{"compound": "SnSSe", "space_group": "No. 74", "system": "(110) facet, 5.3 Å thick layer", "method": "GGA-PBEsol", "surface energy [J/m^2]": 0.34}
{"compound": "Cu3Sn", "space_group": "No. 194", "system": "(0001) facet, 8.5 Å thick layer", "method": "BLYP", "surface energy [J/m^2]": 0.74}
{"compound": "ordered In0.4Ga0.2Al0.4P", "space_group": "No. 8", "system": "(010) facet, 4.0 Å thick layer", "method": "WC", "remark": "doubtful: it includes the strain energy of another functional's geometry", "surface energy [J/m^2]": 0.71}
{"compound": "Cr2C", "space_group": "P-3m1", "system": "(10-10) surface, 12.1 Å film", "method": "SevenNet-l3i5 (machine-learned potential)", "surface energy [J/m^2]": 2.88}
{"compound": "β-gold monoselenide", "system": "(010) facet, 7.5 Å thick layer", "method": "GGA-PBE", "remark": "doubtful: it includes the strain energy of another functional's geometry", "surface energy [J/m^2]": 0.89}
{"compound": "BAlN2", "space_group": "Pmn21", "system": "(010) surface, 10.1 Å film", "method": "PET-MAD-S 1.6 (machine-learned potential)", "surface energy [J/m^2]": 6.06}
{"compound": "indium gallium zinc oxide", "space_group": "No. 160", "system": "(11-20) facet, 8.4 Å thick layer", "method": "revPBE", "remark": "doubtful: it includes the strain energy of another functional's geometry", "surface energy [J/m^2]": 0.82}
{"compound": "ordered AlP0.4As0.4Sb0.2", "space_group": "No. 44", "system": "(010) facet, 8.1 Å thick layer", "method": "r2SCAN meta-GGA", "surface energy [J/m^2]": 0.83}
{"compound": "ordered In0.4Ga0.2Al0.4As", "space_group": "No. 160", "system": "(11-20) facet, 6.3 Å thick layer", "method": "GGA-PBE", "surface energy [J/m^2]": 0.56}
{"compound": "Ni3Sn-type Mg0.75Cd0.25", "system": "(0001) facet, 10.2 Å thick layer", "method": "PW91", "remark": "doubtful: it includes the strain energy of another functional's geometry", "surface energy [J/m^2]": 0.54}
{"compound": "PdNiSi2", "space_group": "No. 4", "system": "(001) facet, 9.3 Å thick layer", "method": "GGA-PBEsol", "surface energy [J/m^2]": 0.85}
{"compound": "ReSTe", "space_group": "F-43m", "system": "(001) surface, 10.2 Å film", "method": "GGA-PBE", "surface energy [J/m^2]": 0.50}
{"compound": "erlichmanite (osmium(IV) sulfide)", "system": "(001) facet, 5.6 Å thick layer", "method": "MACE-MPA-0 (machine-learned potential)", "surface energy [J/m^2]": 1.34}
{"compound": "TiCoSi", "space_group": "No. 189", "system": "(10-10) facet, 10.3 Å thick layer", "method": "GGA-PBEsol", "surface energy [J/m^2]": 3.09}
{"compound": "Zr2SiGe", "space_group": "Pmn21", "system": "(100) surface, 5.7 Å film", "method": "DFT-LDA", "remark": "doubtful: it includes the strain energy of another functional's geometry", "surface energy [J/m^2]": 1.99}
{"compound": "CoNiGeSi", "space_group": "No. 11", "system": "(010) facet, 6.5 Å thick layer", "method": "MACE-MPA-0 (machine-learned potential)", "surface energy [J/m^2]": 1.70}
{"compound": "ordered Ga0.5Al0.5N", "space_group": "No. 156", "system": "(11-20) facet, 6.3 Å thick layer", "method": "PET-OMAD-S (machine-learned potential)", "surface energy [J/m^2]": 2.06}
{"compound": "titanium(IV) oxide", "space_group": "No. 62", "system": "(010) facet, 3.7 Å thick layer", "method": "MACE-MPA-0 (machine-learned potential)", "remark": "doubtful", "surface energy [J/m^2]": 0.34, "observed": "TiO2 (rutile, P42/mnm): mean surface energy 2.2 J/m² (calorimetry)"}
{"compound": "Na2Be2O3", "space_group": "P21/c", "system": "(001) surface, 12.3 Å film", "method": "MACE-MPA-0+D3(BJ) (machine-learned potential)", "surface energy [J/m^2]": 1.06}
{"compound": "gold", "space_group": "No. 225", "system": "(111) facet, 9.4 Å thick layer", "method": "GGA-PBE", "remark": "doubtful: it includes the strain energy of another functional's geometry", "surface energy [J/m^2]": 0.66, "observed": "Au (Fm-3m): mean surface energy 1.39 J/m² (at melting point)"}
{"compound": "Al3PAs2", "space_group": "No. 156", "system": "(11-20) facet, 4.0 Å thick layer", "method": "GGA-PBE", "surface energy [J/m^2]": 0.60}
{"compound": "rutile-type silicon(IV) oxide", "system": "(110) facet, 5.9 Å thick layer", "method": "PBE+D3", "remark": "doubtful: it includes the strain energy of another functional's geometry", "surface energy [J/m^2]": 1.36, "observed": "SiO2 (amorphous): mean surface energy 0.26 J/m² (296 K, total surface energy, anhydrous, heat of solution)"}
{"compound": "Ag4WO4", "space_group": "I4/mmm", "system": "(001) surface, 9.7 Å film", "method": "r2SCAN meta-GGA", "surface energy [J/m^2]": 0.32}
{"compound": "RuTiO4", "space_group": "No. 65", "system": "(010) facet, 13.3 Å thick layer", "method": "WC", "remark": "doubtful: it includes the strain energy of another functional's geometry", "surface energy [J/m^2]": 0.76}